Simulation summary

Cd3Se5TeZn3 (P3m1, #156) was studied in PET-MAD-S 1.6 (machine-learned potential), where its elastic stiffness coefficient c44 equals 16.66 GPa, its Poisson's ratio νH in the Hill approximation equals 0.326, its longitudinal wave velocity of the polycrystalline aggregate equals 3.763 km/s, its polycrystalline shear wave velocity equals 1.912 km/s and its θD from the mean sound velocity equals 213.5 K.
Within DFT-PBEsol, Au2CuZn (P4mm, #99) is found to have an elastic stiffness coefficient c44 of 67.31 GPa, an orientationally averaged unscreened plasma frequency of 8.051 eV, an intraband plasma energy for polarisation parallel to the basal plane of 8.180 eV, a c-axis unscreened plasma energy of 7.786 eV, a product of resistivity and electron mean free path, averaged over directions of 8.878 10⁻¹⁶ Ω m² and a resistivity–mean free path product in the basal plane of 8.515 10⁻¹⁶ Ω m².
Within MACE-MPA-0 (machine-learned potential), BeCs4P2 (R-3m, #166) is found to have an elastic stiffness coefficient c44 of 3.69 GPa, a Poisson's ratio νH in the Hill approximation of 0.380, a longitudinal wave velocity of the polycrystalline aggregate of 2.347 km/s, a polycrystalline shear wave velocity of 1.032 km/s and a θD from the mean sound velocity of 101.2 K.
Within SevenNet-0 (machine-learned potential), BiGaO6Zn2 (R3, #146) is found to have an elastic stiffness coefficient c44 of 41.11 GPa, a Poisson's ratio νH in the Hill approximation of 0.354, a longitudinal wave velocity of the polycrystalline aggregate of 5.457 km/s, a polycrystalline shear wave velocity of 2.591 km/s and a θD from the mean sound velocity of 383.2 K.